DFT results

According to DFT (r2SCAN), Ta2AlSn3 intermetallic [No. 42] (remark: doubtful: the cell and its end members may not have kept one structure) has an excess enthalpy over a mechanical mixture of I4/mcm TaSn2 and I4/mcm TaAl2 of 50.87 meV atom⁻¹.
According to hybrid DFT (HSE06), Ta2Al3Sn [Fmmm] (remark: doubtful: the cell and its end members may not have kept one structure) has an excess enthalpy over a mechanical mixture of I4/mcm TaSn2 and I4/mcm TaAl2 of -30.26 meV atom⁻¹.